PtCu4 [I4/m], (001)-oriented surface, 5.5 Å film by optB88-vdW (remark: doubtful: it includes the strain energy of another functional's geometry) -> surface energy per unit area 1.93 J/m²
RuAgCu2 [P3m1], (11-20) surface, 4.0 Å film by DFT-HSE06 -> calculated E_g 0.00 eV
ordered WSi1.5Ge0.5 [Amm2] by DFT-r2SCAN -> crystallographic density D_x 10.30 g/cm3, mean nearest-neighbour (NN) spacing 2.600 Å, a-axis lattice constant 4.211 Å, cell parameter along the b axis 3.243 Å, c-axis lattice parameter 12.39 Å, mean Si–neighbor distance (10 nearest neighbors) 2.658 Å
NaAlP2Se6 [C2] by r²SCAN+rVV10 -> V/N 24.3 A^3/atom